We ran DFT (r2SCAN) on CuSc3GeS7 (R-3) and found that its energy of formation is -1.44 eV/atom.
We ran r2SCAN+rVV10 on a (100)-oriented O3ScTh surface (No. 62) and found that its surface energy is 0.57 J/m2.